First-principles data

With DFT (r2SCAN), we obtain for interstitial Rh in TiTaN2 in I41/amd (an ordered alloy) a QTAIM atomic charge q(Rh) of -0.18 e, a magnetic moment on the Rh atom of 0 μ_B, a trace of the relaxation volume tensor of 24.2 Å^3, a shortest Rh-N interatomic distance of 1.98 Å and a shortest Rh-Ti interatomic distance of 2.19 Å.
With r2SCAN on r2SCAN+rVV10 geometries, we obtain for a surface Rh atom (bonded to 9 Rh, and to C of the adsorbate; 0.1 Å above the adsorbate-free surface's top heavy atom; one of 3 alike) beside the adsorbed product of the step NMe2* → NMe* + CH3* (earlier: NMe2 is adsorbed alone) on adsorbate-free Rh(111) (coverage 1.01 per nm²) (remark: the product may have lower forms) a ground-state Bader charge of Rh of 0.04 e, a Bader atomic charge q(Rh) in the core-hole final state, hole charge counted of -0.08 e and an initial-state Rh 3d5/2 CLS range over like atoms (max − min) of 0.10 eV.
With DFT (r2SCAN), we obtain for vacancy-mediated migration of Rh in NiSi2 (nickel disilicide) in Fm-3m (on Ni's site, paired with a vacancy of Ni) a Bader charge on Rh at the saddle point of -0.87 e, a magnetic moment of Rh at the transition state of 0 μ_B, a saddle-point relaxation volume of 4.6 Å^3, a shortest Rh-Si interatomic distance at the saddle point of 2.33 Å and a shortest Rh-Ni interatomic distance at the saddle point of 2.73 Å.
With DFT (r2SCAN), we obtain for Rh on Al's site in PtAl2 in Fm-3m a QTAIM atomic charge q(Rh) of -0.34 e, a magnetic moment on the Rh atom of 0 μ_B, a trace of the relaxation volume tensor of -1.1 Å^3, a shortest Rh-Pt interatomic distance of 2.60 Å and a shortest Rh-Al interatomic distance of 2.91 Å.